DFT results

At the PBEsol at r²SCAN's lattice level, the C-H pair (C_N–Hᵢ) in BN in F4̄3m (charge state 0, Cs symmetry) shows a bond length H-C (at the defect) of 1.093 Å.
According to RPBE at r²SCAN's lattice, the C-H pair (C_Si–Hᵢ) in 3C-SiC in F4̄3m (3C structure, +1 charge state, C3v site symmetry) has a bond length H-C (the shortest at the defect, 90-site cell, one k-point) of 1.094 Å and a mean distance from C to 3 C neighbours (for the defect's C, 90-site cell, one k-point) of 1.538 Å.